crystal & symmetry & functional & average volume per atom [Å³/atom] \\
\hline
TaVGe & P-62m & HSE06 & 15.4 \\
YZrCo$_2$ & No. 123 & PET-OMat-S (machine-learned potential) & 17.5 \\